Simulation summary

With r2SCAN-D4//rev-vdW-DF2, we obtain for solid Fe(tBu-amd)2 (molecular crystal, space group Aea2, 2 formula units per primitive cell) (remark: the same calculation in rev-vdW-DF2 missed its lab check on differences between like compounds; melting and decomposition are ignored; this method overstates metal-organics' vapor pressures, on average over tenfold; a very soft mode may overstate the entropy and pressure) a base-10 logarithm of the vapor pressure in Pa at 25 °C of -0.1.

Calculations on solid Si3O2Cl8 (SMILES Cl[Si](Cl)(Cl)O[Si](Cl)(Cl)O[Si](Cl)(Cl)Cl) (molecular crystal, space group Pnma, 4 formula units per primitive cell) with r2SCAN-D4//rev-vdW-DF2 (remark: the same calculation in rev-vdW-DF2 missed its lab check on differences between like compounds; melting and decomposition are ignored) yield a base-10 logarithm of the vapor pressure in Pa at 0 °C of 0.9.

Calculations on solid Hf(C8H13O3)4 (C8H13O3 has SMILES CC([O-])=CC(=O)OC(C)(C)C) (molecular crystal, space group I41/a, 2 formula units per primitive cell, hypothetical packing copied from the Zr analogue) with r2SCAN+rVV10//rev-vdW-DF2 (remark: the same calculation in rev-vdW-DF2 missed its lab check on differences between like compounds; melting and decomposition are ignored; a very soft mode may overstate the entropy and pressure) yield a base-10 logarithm of the vapor pressure in Pa at 25 °C of -14.0, a base-10 logarithm of the vapor pressure in Pa at 200 °C of -0.9, a base-10 logarithm of the vapor pressure in Pa at 250 °C of 1.2 and a base-10 logarithm of the vapor pressure in Pa at 300 °C of 2.9.

Calculations on solid Mo(dmamp)2(NtBu)2 (molecular crystal, space group P-1, 2 formula units per primitive cell, hypothetical packing copied from the W analogue) with PBE0-D4//rev-vdW-DF2 (remark: the same calculation in rev-vdW-DF2 missed its lab check on differences between like compounds; melting and decomposition are ignored; this method overstates metal-organics' vapor pressures, on average over tenfold) yield a base-10 logarithm of the vapor pressure in Pa at 25 °C of 0.5, a base-10 logarithm of the vapor pressure in Pa at 100 °C of 4.1, a base-10 logarithm of the vapor pressure in Pa at 150 °C of 5.7, a base-10 logarithm of the vapor pressure in Pa at 200 °C of 7.0 and a temperature giving 1 Torr saturation vapor pressure over the solid of 328 K.

With r2SCAN+rVV10//rev-vdW-DF2, we obtain for solid Ti(C9H19O4Si2)2(OSiMe3)2 (C9H19O4Si2 has SMILES C[Si](C)(C)OC(=O)C=C([O-])O[Si](C)(C)C) (molecular crystal, space group C2/c, 2 formula units per primitive cell, hypothetical packing copied from the Zr analogue) (remark: the same calculation in rev-vdW-DF2 missed its lab check on differences between like compounds; melting and decomposition are ignored) a base-10 logarithm of the vapor pressure in Pa at 25 °C of -3.1, a base-10 logarithm of the vapor pressure in Pa at 75 °C of 0.2, a base-10 logarithm of the vapor pressure in Pa at 125 °C of 2.7, a base-10 logarithm of the vapor pressure in Pa at 175 °C of 4.6 and a temperature giving 1 Torr saturation vapor pressure over the solid of 386 K.

Calculations on solid Pt(C8H8F6NO2)2 (C8H8F6NO2 has SMILES COCCN=C(C=C([O-])C(F)(F)F)C(F)(F)F) (molecular crystal, space group P-1, 2 formula units per primitive cell, hypothetical packing copied from the Pd analogue, an ordered model of a disordered crystal) with rev-vdW-DF2 (remark: this method missed its lab check on differences between like compounds; melting and decomposition are ignored; this method overstates metal-organics' vapor pressures, on average over tenfold; this functional's sublimation energies depend on the pseudopotentials) yield a base-10 logarithm of the vapor pressure in Pa at 25 °C of -4.4, a base-10 logarithm of the vapor pressure in Pa at 75 °C of -0.9, a base-10 logarithm of the vapor pressure in Pa at 125 °C of 1.6, a base-10 logarithm of the vapor pressure in Pa at 175 °C of 3.6 and a temperature giving 1 Torr saturation vapor pressure over the solid of 410 K.

With rev-vdW-DF2, we obtain for solid Cu2(C9H19N2O)2 (C9H19N2O has SMILES CCOC(=NC(C)C)[N-]C(C)C) (molecular crystal, space group P21/c, Z = 2 in the primitive cell) (remark: this method missed its lab check on differences between like compounds; melting and decomposition are ignored; this method overstates metal-organics' vapor pressures, on average over tenfold; a very soft mode may overstate the entropy and pressure; this functional's sublimation energies depend on the pseudopotentials) a base-10 logarithm of the vapor pressure in Pa at 100 °C of -0.1 and a base-10 logarithm of the vapor pressure in Pa at 150 °C of 2.3.

Calculations on solid Re(C5H4NO)(CO)4 (C5H4NO has SMILES [O-]C=C1C=CC=N1) (molecular crystal, space group P21/c, Z = 4 in the primitive cell) with rev-vdW-DF2 (remark: this method missed its lab check on differences between like compounds; melting and decomposition are ignored; this method overstates metal-organics' vapor pressures, on average over tenfold; a free molecule wasn't fully relaxed; this functional's sublimation energies depend on the pseudopotentials) yield a base-10 logarithm of the vapor pressure in Pa at 0 °C of 0.1, a base-10 logarithm of the vapor pressure in Pa at 25 °C of 1.5, a base-10 logarithm of the vapor pressure in Pa at 50 °C of 2.6, a base-10 logarithm of the vapor pressure in Pa at 100 °C of 4.4 and a temperature giving 1 Torr saturation vapor pressure over the solid of 312 K.

Calculations on HgI2(cr) (layer structure, SG I41/amd, 8 f.u./primitive cell) with PBE0-D4//rev-vdW-DF2 (remark: the same calculation in rev-vdW-DF2 missed its lab check on differences between like compounds; melting and decomposition are ignored) yield a base-10 logarithm of the vapor pressure in Pa at 25 °C of -3.6, a base-10 logarithm of the vapor pressure in Pa at 75 °C of -1.2, a base-10 logarithm of the vapor pressure in Pa at 125 °C of 0.5, a base-10 logarithm of the vapor pressure in Pa at 175 °C of 1.9 and a temperature giving 1 Torr saturation vapor pressure over the solid of 458 K.

Calculations on solid Cu2(C6H6F9O3P)4(O2CCF3)2 (C6H6F9O3P has SMILES FC(F)(F)COP(OCC(F)(F)F)OCC(F)(F)F) (ordered representation of a disordered molecular crystal, in space group P21/c, primitive cell containing 2 formula units) with r2SCAN-D4//rev-vdW-DF2 (remark: the same calculation in rev-vdW-DF2 missed its lab check on differences between like compounds; melting and decomposition are ignored; this method overstates metal-organics' vapor pressures, on average over tenfold; a very soft mode may overstate the entropy and pressure) yield a base-10 logarithm of the vapor pressure in Pa at 25 °C of -8.5, a base-10 logarithm of the vapor pressure in Pa at 150 °C of 0.4, a base-10 logarithm of the vapor pressure in Pa at 200 °C of 2.7, a base-10 logarithm of the vapor pressure in Pa at 250 °C of 4.6 and a temperature giving 1 Torr saturation vapor pressure over the solid of 460 K.

With PBE0-D4//rev-vdW-DF2, we obtain for solid Rh(C6H8)(C5H4Me) (C6H8 has SMILES C1=CCCC=C1) (hypothetical molecular crystal, P21/c, primitive cell containing 4 f.u., structure prototype: the Ir analog) (remark: the same calculation in rev-vdW-DF2 missed its lab check on differences between like compounds; melting and decomposition are ignored; this method overstates metal-organics' vapor pressures, on average over tenfold) a base-10 logarithm of the vapor pressure in Pa at 25 °C of 1.4, a base-10 logarithm of the vapor pressure in Pa at 75 °C of 3.6, a base-10 logarithm of the vapor pressure in Pa at 125 °C of 5.2 and a temperature giving 1 Torr saturation vapor pressure over the solid of 312 K.

Calculations on solid Pb2(hmds)2(OiPr)2 (molecular crystal, space group P-1, 1 formula unit per primitive cell) with r2SCAN+rVV10//rev-vdW-DF2 (remark: the same calculation in rev-vdW-DF2 missed its lab check on differences between like compounds; melting and decomposition are ignored) yield a base-10 logarithm of the vapor pressure in Pa at 25 °C of -7.5, a base-10 logarithm of the vapor pressure in Pa at 150 °C of 0.1, a base-10 logarithm of the vapor pressure in Pa at 200 °C of 2.0, a base-10 logarithm of the vapor pressure in Pa at 250 °C of 3.5 and a temperature giving 1 Torr saturation vapor pressure over the solid of 478 K.

Calculations on solid Ga2(C2H6NO)2(Et)4 (C2H6NO has SMILES NCC[O-]) (molecular crystal, space group P21/c, 2 formula units per primitive cell, hypothetical packing copied from the Al analogue) with rev-vdW-DF2 (remark: this method missed its lab check on differences between like compounds; melting and decomposition are ignored; this method overstates metal-organics' vapor pressures, on average over tenfold; the molecule's bonding changes as it leaves the crystal; this functional's sublimation energies depend on the pseudopotentials) yield a base-10 logarithm of the vapor pressure in Pa at 25 °C of -2.3, a base-10 logarithm of the vapor pressure in Pa at 50 °C of -0.8, a base-10 logarithm of the vapor pressure in Pa at 100 °C of 1.7, a base-10 logarithm of the vapor pressure in Pa at 150 °C of 3.6 and a temperature giving 1 Torr saturation vapor pressure over the solid of 384 K.

Calculations on solid Fe(C5H4Me)2 (molecular crystal, space group P21/c, Z = 4 in the primitive cell) with r2SCAN-D4//rev-vdW-DF2 (remark: the same calculation in rev-vdW-DF2 missed its lab check on differences between like compounds; melting and decomposition are ignored; this method overstates metal-organics' vapor pressures, on average over tenfold) yield a base-10 logarithm of the vapor pressure in Pa at 25 °C of 1.5, a base-10 logarithm of the vapor pressure in Pa at 75 °C of 3.5, a base-10 logarithm of the vapor pressure in Pa at 125 °C of 4.9 and a temperature giving 1 Torr saturation vapor pressure over the solid of 312 K.

With PBE0-D4//rev-vdW-DF2, we obtain for solid In2(mmp)2(Me)4 (molecular crystal, space group P21/c, Z = 2 in the primitive cell) (remark: the same calculation in rev-vdW-DF2 missed its lab check on differences between like compounds; melting and decomposition are ignored; this method overstates metal-organics' vapor pressures, on average over tenfold) a base-10 logarithm of the vapor pressure in Pa at 25 °C of -0.2, a base-10 logarithm of the vapor pressure in Pa at 75 °C of 2.3, a base-10 logarithm of the vapor pressure in Pa at 125 °C of 4.2, a base-10 logarithm of the vapor pressure in Pa at 175 °C of 5.7 and a temperature giving 1 Torr saturation vapor pressure over the solid of 344 K.

Calculations on solid Cr(C10H12O2)(CO)3 (C10H12O2 has SMILES CC1(c2ccccc2)OCCO1) (molecular crystal, space group P-1, Z = 2 in the primitive cell) with rev-vdW-DF2 (remark: this method missed its lab check on differences between like compounds; melting and decomposition are ignored; this method overstates metal-organics' vapor pressures, on average over tenfold; this functional's sublimation energies depend on the pseudopotentials) yield a base-10 logarithm of the vapor pressure in Pa at 25 °C of -3.1, a base-10 logarithm of the vapor pressure in Pa at 75 °C of -0.2, a base-10 logarithm of the vapor pressure in Pa at 125 °C of 2.0, a base-10 logarithm of the vapor pressure in Pa at 175 °C of 3.6 and a temperature giving 1 Torr saturation vapor pressure over the solid of 402 K.

Calculations on solid Ce2(OtBu)8 (molecular crystal, space group P21/c, Z = 2 in the primitive cell) with PBE0-D4//rev-vdW-DF2 (remark: the same calculation in rev-vdW-DF2 missed its lab check on differences between like compounds; melting and decomposition are ignored; this method overstates metal-organics' vapor pressures, on average over tenfold; a very soft mode may overstate the entropy and pressure) yield a base-10 logarithm of the vapor pressure in Pa at 25 °C of -0.1, a base-10 logarithm of the vapor pressure in Pa at 50 °C of 1.7, a base-10 logarithm of the vapor pressure in Pa at 100 °C of 4.6, a base-10 logarithm of the vapor pressure in Pa at 150 °C of 6.7 and a temperature giving 1 Torr saturation vapor pressure over the solid of 329 K.

Calculations on solid Ti2(C8H14NO2)2(OiPr)6 (C8H14NO2 has SMILES COCCN=C(C)C=C(C)[O-]) (1-formula-unit primitive cell of a hypothetical P-1 molecular crystal, packed as in the analogous Zr compound) with r2SCAN+rVV10//rev-vdW-DF2 (remark: the same calculation in rev-vdW-DF2 missed its lab check on differences between like compounds; melting and decomposition are ignored; a very soft mode may overstate the entropy and pressure) yield a base-10 logarithm of the vapor pressure in Pa at 0 °C of -5.3, a base-10 logarithm of the vapor pressure in Pa at 25 °C of -3.0, a base-10 logarithm of the vapor pressure in Pa at 50 °C of -1.0, a base-10 logarithm of the vapor pressure in Pa at 100 °C of 2.2 and a temperature giving 1 Torr saturation vapor pressure over the solid of 372 K.

Calculations on solid Ag4(C10H17N2)4 (C10H17N2 has SMILES CC1(C)CC2CC(C)(C)[N-]C2=N1) (molecular crystal, space group Fddd, 2 formula units per primitive cell, an ordered model of a disordered crystal) with r2SCAN+rVV10//rev-vdW-DF2 (remark: the same calculation in rev-vdW-DF2 missed its lab check on differences between like compounds; melting and decomposition are ignored) yield a base-10 logarithm of the vapor pressure in Pa at 25 °C of -19.7, a base-10 logarithm of the vapor pressure in Pa at 275 °C of -1.2, a base-10 logarithm of the vapor pressure in Pa at 325 °C of 0.6, a base-10 logarithm of the vapor pressure in Pa at 375 °C of 2.1 and a temperature giving 1 Torr saturation vapor pressure over the solid of 648 K.

Calculations on solid Fe(C7H5Cl2)(C5H5) (C7H5Cl2 has SMILES ClC(Cl)=C[c-]1cccc1) (molecular crystal, space group P21/c, Z = 4 in the primitive cell) with rev-vdW-DF2 (remark: this method missed its lab check on differences between like compounds; melting and decomposition are ignored; this method overstates metal-organics' vapor pressures, on average over tenfold; this functional's sublimation energies depend on the pseudopotentials) yield a base-10 logarithm of the vapor pressure in Pa at 25 °C of -1.0, a base-10 logarithm of the vapor pressure in Pa at 50 °C of 0.4, a base-10 logarithm of the vapor pressure in Pa at 100 °C of 2.6, a base-10 logarithm of the vapor pressure in Pa at 150 °C of 4.2 and a temperature giving 1 Torr saturation vapor pressure over the solid of 361 K.

Calculations on solid Zr(C6H10NO)2(NEt2)2 (C6H10NO has SMILES CN=C(C)C=C(C)[O-]) (molecular crystal, space group C2/c, Z = 2 in the primitive cell) with r2SCAN+rVV10//rev-vdW-DF2 (remark: the same calculation in rev-vdW-DF2 missed its lab check on differences between like compounds; melting and decomposition are ignored) yield a base-10 logarithm of the vapor pressure in Pa at 25 °C of -5.1, a base-10 logarithm of the vapor pressure in Pa at 100 °C of -0.3, a base-10 logarithm of the vapor pressure in Pa at 150 °C of 1.9, a base-10 logarithm of the vapor pressure in Pa at 200 °C of 3.7 and a temperature giving 1 Torr saturation vapor pressure over the solid of 429 K.

With r2SCAN+rVV10//rev-vdW-DF2, we obtain for solid Ni(tmeda)(acac)2 (molecular crystal, space group Pc, 2 formula units per primitive cell) (remark: the same calculation in rev-vdW-DF2 missed its lab check on differences between like compounds; melting and decomposition are ignored) a base-10 logarithm of the vapor pressure in Pa at 25 °C of -3.2, a base-10 logarithm of the vapor pressure in Pa at 50 °C of -1.6, a base-10 logarithm of the vapor pressure in Pa at 100 °C of 1.1, a base-10 logarithm of the vapor pressure in Pa at 150 °C of 3.1 and a temperature giving 1 Torr saturation vapor pressure over the solid of 398 K.

With rev-vdW-DF2, we obtain for solid Cr(C7H5F3)(CO)3 (C7H5F3 has SMILES FC(F)(F)c1ccccc1) (molecular crystal, space group P21/c, Z = 4 in the primitive cell) (remark: this method missed its lab check on differences between like compounds; melting and decomposition are ignored; this method overstates metal-organics' vapor pressures, on average over tenfold; a free molecule wasn't fully relaxed; a very soft mode may overstate the entropy and pressure; this functional's sublimation energies depend on the pseudopotentials) a base-10 logarithm of the vapor pressure in Pa at 25 °C of 0.1, a base-10 logarithm of the vapor pressure in Pa at 75 °C of 2.5, a base-10 logarithm of the vapor pressure in Pa at 125 °C of 4.3 and a temperature giving 1 Torr saturation vapor pressure over the solid of 339 K.

Calculations on solid Zr2(NMe2)8 (hypothetical molecular crystal, C2/c, primitive cell containing 2 f.u., structure prototype: the Hf analog) with rev-vdW-DF2 (remark: this method missed its lab check on differences between like compounds; melting and decomposition are ignored; this method overstates metal-organics' vapor pressures, on average over tenfold; a very soft mode may overstate the entropy and pressure; this functional's sublimation energies depend on the pseudopotentials) yield a base-10 logarithm of the vapor pressure in Pa at -25 °C of -0.8.